Calculated properties

We ran r2SCAN ΔSCF on HSE06 geometries on a Si atom (bonded to 1 O at 1.65 Å and 3 Si at 2.32 to 2.41 Å; 4.0 Å from the defect's centre; 2.7 Å into the Si from the interface) at a regular Si-Si bond with added H (charge -1; 1.6 Å into the Si from the interface) in a stack of Si(001) with an overlayer of SiO₂ (model 2) (remark: atoms' shifts narrowly missed their lab check; one small model of the interface; the frozen core made Si's shifts 12% too large in test molecules) and found that its ΔBE (Si 2p, same atom, with defect minus without) is -0.68 eV.